First-principles data

RPBE gives Ca2 Pd2 Sb1 [Fdd2] (slab: large) (remark: −3.05 eV and −3.25 eV on other faces) an E_ads(OH) − E_ads(OOH) (RPBE) of -3.516 eV.
RPBE gives Ir3 Se8 [R-3] (remark: −2.99 eV on another face) an E_ads(OH) − E_ads(OOH) (RPBE) of -3.225 eV.
RPBE predicts that LaIr4Ge6 [I-42m] has an E_ads(OH) − E_ads(OOH) (RPBE) of -3.218 eV.
RPBE predicts that keithconnite (Pd20Te7) has an E_ads(OH) − E_ads(OOH) (RPBE) of -3.31 eV.